1. adsorbed Cl atom on Rh(211): optB88-vdW//rev-vdW-DF2 (remark: the same calculation in rev-vdW-DF2 missed its lab check on binding energies) harmonic free energy of adsorption at 10 Pa and 200 °C -2.84 eV, harmonic free energy of adsorption at 10 Pa and 300 °C -2.64 eV, harmonic free energy of adsorption at 10 Pa and 400 °C -2.44 eV
2. interstitial La in amorphous Si₂N₂O, Fermi level at mid-gap: r²SCAN (remark: not checked against measurements; a learned potential made the glass; the guest binds to a flaw of the glass in some cells) preferred charge state 1 e
3. interfacial B at coincident Ru(0001)/TaN(0001) (WC type, N-terminated), one solute atom per 1.01 nm², matched at 16:13 surface cells, rotated by 13.9°, TaN strained by 2.2% and 2.2%: RPBE (remark: the same calculation in r2SCAN missed its lab check; an idealized interface, with no sites tried inside the TaN; the fracture surfaces are metastable) change in ideal work of separation per segregant atom, Rice-Wang thermodynamic model, segregant on the Ru fracture surface (negative if embrittling) -0.30 eV
4. h-BN (monolayer, free-standing), defect: Se_N: dielectric-dependent range-separated hybrid r²SCAN favoured charge state q for EF in the middle of the gap 1 e, q_max (stable charge states) 1 e, minimum stable defect charge q_min -1 e
5. slab model of the tetragonal ZrO₂ (101) surface (P42/nmc, free-standing, 8 cation layers), indexed on a 3.6 × 3.6 × 5.2 Å cell, with 4 × (O replaced by 2 F) on each face per 45 Å² cell: r²SCAN+rVV10 (remark: not checked against measurements; it may have no barrier to the lower form; only metastable) mean bond length of F bound to 1 cation (at the face with the lower vacuum level) 1.90 Å, mean Bader charge of F bound to 1 cation (at the face with the lower vacuum level) -0.66 e, mean M–(μ_2-F) bond distance on the face with the lower vacuum energy level 2.14 angstrom, mean Bader (AIM) charge per F atom bonded to 2 cations at the face whose vacuum level lies lower -0.75 e, mean M–(μ_3-F) bond distance on the face with the lower vacuum energy level 2.22 angstrom, mean Bader (AIM) charge per F atom bonded to 3 cations at the face whose vacuum level lies lower -0.78 e
6. gas-phase silyl group transfer between PtCl₂(CO)₂ and Si₂H₆ producing Pt(SiH₃)Cl(CO)₂ and SiH₃Cl: CCSD(T)//ωB97X-D3(BJ) (remark: not checked against measurements) H(products) − H(reactants) at 298 K -113.3 kJ/mol
7. substitutional Ru on Mo sites at the (112)[11̄0] symmetric tilt grain boundary of C11b-MoSi₂, most stable site, one solute atom per 0.82 nm²: r²SCAN nearest Si neighbour distance from the Ru solute 2.43 angstrom, nearest Mo neighbour distance from the Ru solute 3.08 angstrom, Bader charge on the Ru solute atom -0.74 e, Voronoi atomic volume of segregated Ru 14.4 Å3
8. interstitial H in loosely packed, low-density amorphous InGaZnO₄ (4.75 g/cm³), 168-atom sample no. 7, Fermi level at the conduction band minimum, against ½H2: HSE06 (relaxed in HSE06) (remark: a learned potential made the glass; the activation energy is too high, to judge by measurements) formation energy of the most stable site plus percolation barrier for migration, charge +1 0.65 eV
9. Co(CO)₃* → Co(CO)₂* + CO* on Al/Co-terminated CoAl(110): r²SCAN+rVV10//rev-vdW-DF2 (remark: the same calculation in rev-vdW-DF2 missed its lab check; the energy of spin polarization is rev-vdW-DF2's; may be too high, as its change with spin is borrowed; an earlier saddle may be higher; the slab's lower magnetic state isn't used) intrinsic activation energy of the surface step, from the adsorbed reactant 0.37 eV
10. gas-phase dissociation GaMe2(NEtMe) → GaMe(NEtMe) + CH3: ωB97M-V//ωB97X-D3(BJ) (remark: not checked against measurements) bond strength (BDE, 0 K) 3.30 eV
11. HfO2 (Pca21), S migration by the vacancy mechanism, path: the lowest for long-range travel along one line, on O's site, paired with a vacancy of O, charge +2: HSE (remark: a rival form or path lies close; not checked against measurements) lowest principal value of the elastic dipole difference, saddle point minus orientation-averaged ground state (positive = expansive) -1.1 eV, middle eigenvalue of ΔP = P_saddle − ⟨P_ground state⟩, with ⟨ ⟩ the average over orientations (positive for lattice expansion) 8.8 eV, max. principal value of the migration dipole tensor, transition state minus orientational average of the ground state (> 0 for expansion) 14.5 eV
12. Al (Fm3̄m, No. 225), freestanding 1.03-nm-diameter nanowire oriented along the [100] direction, 21 atoms per repeat: PBEsol on rescaled r²SCAN geometries (remark: not checked against measurements) energy per atom relative to the bulk crystal at 0 K 0.500 eV/atom, effective surface energy γ_eff at 0 K (excess energy per nominal area) 1.28 J m⁻²
13. α-cristobalite SiO₂(101) with 4.9 single Si-OH groups per nm², reaction O-H* + GaMe3 → O-GaMe2* + CH4 (first ligand exchange), 1.63 nm² cell: rev-vdW-DF2//r²SCAN+rVV10 (remark: r2SCAN+rVV10 missed its lab check on barriers) transition-state energy relative to the adsorbed state 0.66 eV, saddle-point energy relative to the separated reactants 0.01 eV, activation energy of the reverse reaction starting from the adsorbed products 1.55 eV, Ea,overall incl. desorption (largest energy increase from any state to a later one) 0.66 eV
14. gas-phase EI fragmentation HOF + e⁻ → [OF]⁺ + H + 2e⁻: PBE0-D3(BJ)//ωB97X-D3(BJ) (remark: not checked against measurements) Eth (thermochemical, 0 K) 16.60 eV
15. the aqueous reaction Si(NH2)3(NHCH3) + HF → CH3(NH2) + SiF(NH2)3, undissociated molecules at 1 mol/L in pure water, no explicit solvent: PBE0-D3(BJ)/SMD//B3LYP-D4 (remark: checked against only a few measurements; the continuum hydrates HF too weakly) change in Gibbs energy on reaction at 25 °C -98.7 kJ/mol
16. bare C54-TiSi2(001), MoCl5 adsorbed on a full inhibitor layer of trimethoxy(propyl)silane (bound by Si(nPr)(OMe)3 → SiC5H13O2* + CH3O*; 1.3 per nm²), 1.57 nm² cell: r²SCAN+rVV10 (remark: not checked against measurements; includes a rearrangement of the surface; the inhibitors move aside, over an unknown barrier; the slab has a lower form) molecular adsorption energy (negative if bound) -5.31 eV
17. O-doped Σ11 (332)[11̄0] symmetric tilt grain boundary in fcc Cu, most stable interstitial site, one solute atom per 1.20 nm²: r²SCAN (remark: this method missed its lab check) segregation energy relative to an interstitial site in bulk Cu (negative = favorable segregation) -1.00 eV
18. Al2O3 on Al0.25Ga0.75N(0001), O atom (bonded to 2 Al at 1.78 to 1.96 Å and 1 Ga at 1.94 Å; 1.1 Å into the amorphous Al2O3 from the interface at the Ga face (0001) of Al0.25Ga0.75N) in a stack: r²SCAN ΔSCF on HSE06 geometries (remark: atoms' shifts narrowly missed their lab check; one small model of the interface; the glass has partly ordered) O 1s XPS peak shift towards higher binding energy from the average position inside the amorphous Al₂O₃ 0.01 eV
19. gas-phase AuCl⁺ production via e⁻ + AuCl(N₂) → AuCl⁺ + N₂ + 2e⁻: r²SCAN-D4//ωB97X-D3(BJ) (remark: not checked against measurements) Eth (thermochemical, 0 K) 11.76 eV
20. gaseous SiCl4(NHMe2), name: tetrachloro(dimethylamine)silicon: ωB97X-D3(BJ) largest ∠Cl–Si–N 179 degrees
21. Mo(O₂CH)₂⁺ → Mo(O₂CH)⁺ + O₂CH (gas phase): ωB97M-V//ωB97X-D3(BJ) (remark: not checked against measurements) energy of dissociation at 0 K 4.27 eV
22. amorphous In-Ga mixed oxide with a molar In-to-Ga ratio of 1:2, O atom (of a hydroxyl; neighbours Ga at 1.92 Å (which has 5 O), In at 2.27 Å (6 O); H at 0.978 Å; 0.98 Å from the defect) at interstitial H (charge -1; as a hydroxyl; nearest metals Ga at 2.3 Å, Ga at 2.6 Å, Ga at 2.7 Å, In at 2.8 Å and Ga at 3.1 Å): HSE06 on r²SCAN geometries (remark: such values missed their lab check; a learned potential made the glass; metals trap two of the electrons, and in HSE06 such forms are almost never as stable as charge +1; includes a lasting rearrangement of the glass) ¹⁷O QCC (C_Q) 6.86 MHz, electric field gradient asymmetry parameter 0.56
23. hydroxylated α-Al2O3(0001), with 15.3 bridging OH per nm², surface O atom (bonded to H, and to P of the adsorbate; donating an H bond to O; 2.2 Å above the adsorbate-free surface's top heavy atom) beside reacted PF5 (split into F4HOP (with OH from the slab, with no bond to the surface) and F (on Al)), coverage 0.73 per nm²: r²SCAN ΔSCF on r²SCAN+rVV10 geometries (remark: its lab check passed, but had no case like this; other products may be lower) O 1s BE (vs. E_vac of the adsorbate-free surface, one-point calibration to experiment) 537.82 eV, EB(O 1s) − EB(substrate O 1s) 3.58 eV, initial-state component of the O 1s binding energy shift with respect to the substrate line 2.45 eV, final-state contribution to the O 1s core-level shift relative to the substrate peak 1.13 eV
24. initially bare TiN(100), after replacing 1.4 N per nm² by 2 O each, removal of one surface atom as NO(g), 0.71 nm² cell: RPBE//r²SCAN+rVV10 (remark: not checked against measurements; a rebuilt layer, which a real surface needn't reach; an upper bound) E_removal (easiest site found, any ligands from the surface) 6.63 eV